Compound	Symmetry	System	Functional	Result
intermetallic ScZrIrAg	F4̄3m, #216	-	PET-MAD-S 1.6 (machine-learned potential)	Voigt–Reuss–Hill shear modulus 37.03 GPa; VRH Young's modulus 101.6 GPa; c11 177.9 GPa; c12 110.4 GPa; c44 39.37 GPa; Poisson's ratio from the Hill-averaged bulk and shear moduli 0.372
AgZnAsO₄	I4̄, #82	(100) face, film thickness 5.0 Å	DFT-PBEsol	ionization potential (IP) 6.61 eV